| formula | space group | system | theory | result |
|---|---|---|---|---|
| In<sub>3</sub>AsSe<sub>6</sub> | P-1 | - | derived from AMSET without the carriers' screening of phonons (r2SCAN's bands fitted to HSE06's, with spin-orbit coupling), and from the phonons' Boltzmann equation (r2SCAN+rVV10) | peak figure of merit with holes at 600 K for the lattice scaled from 300 K 0.56 |
| MgThV2O8 | P21 | - | r2SCAN+U | net magnetic moment 0.00 μB/atom |
| Cs6Cd6Te11 | P1 | - | r2SCAN+rVV10 | formation energy -0.86 eV/atom |
| HfGeBr3Cl3 | R3 | - | Meep, on r2SCAN with the gap of HSE06 | wire-grid extinction ratio at 193 nm 22.6 dB; wire-grid transmittance at 193 nm 29 % |
| PdGeO4 | Cmmm | - | r2SCAN | calculated band gap 0.00 eV |
| CaHf<sub>6</sub>TiCo<sub>6</sub>PtSb<sub>7</sub>As | R3m | - | HSE06 | calculated least direct gap 1.33 eV |
| CoNiGa8 | P4/mmm | (102) surface, no spin | r2SCAN | surface energy 1.01 J/m2 |
| BeB<sub>2</sub>S<sub>4</sub> | I-42m | - | r2SCAN | shear modulus 78.4 GPa; Young's modulus 187 GPa |
| AgAuAs2Te2 | P21 | - | r2SCAN+rVV10 | bulk modulus 33 GPa |
| BaGa<sub>2</sub>O<sub>4</sub> | P6<sub>3</sub> | - | AMSET (on r2SCAN's bands) | mobility of electrons in the photodiode 29.3 cm²/(V s); mobility of holes in the photodiode 1.0 cm²/(V s) |
| ordered Ba<sub>0.125</sub>Sr<sub>0.875</sub>AcGaTiO<sub>6</sub> | F-43m | - | PBE0 | volume 12.1 Å³/atom |
| LaAgTi2O6 | R3 | - | r2SCANh | volume 11.6 Å³/atom |
| TiVTc2 | Fm-3m | spin-orbit: if heavy | anisotropic Eliashberg theory in r2SCAN | superconducting temperature by anisotropic Eliashberg theory in r2SCAN, with any correction for spin-orbit coupling 0.7 K |
| ordered ZnZr<sub>0.75</sub>Ti<sub>0.25</sub>N<sub>2</sub> | P3m1 | - | at 0 K, r2SCAN | largest clamped Pockels coefficient r 6.83 pm/V; largest clamped n³r over the permittivity along the field 3.18 pm/V; clamped n³r in the best direction 160.3 pm/V |
| TiMo<sub>2</sub>C<sub>2</sub>(10-11) surface | P-3m1 | - | PBEsol | surface energy 2.57 J/m2 |
| K<sub>4</sub>Ca(CN<sub>2</sub>)<sub>3</sub> | R-3m | - | r2SCAN | net magnetic moment 0.00 μB/atom |